| compound | case | theory | remark | calculated centroid of the lowest in-gap impurity band above the VBM [eV] | calculated bottom of the lowest dopant-induced band in the gap, with respect to the VBM [eV] | calculated upper edge of the lowest in-gap impurity band above the VBM [eV] | fractional occupation of the lowest impurity band within the gap [%] | localization on Sn of the lowest impurity band in the gap [%] | Sn-neighbor share of the lowest in-gap impurity band [%] |
|---|---|---|---|---|---|---|---|---|---|
| MgZnO2 (Pmc21) with Sn on 3.12% of the Mg sites (6.6×10²⁰ cm⁻³) | ordered alloy, periodic array of neutral dopants, at the undoped r2SCAN lattice, no spin-orbit coupling | TASK on r2SCAN geometries | not checked against measurements | 0.14 | 0.11 | 0.18 | 100 | 0.0 | 19 |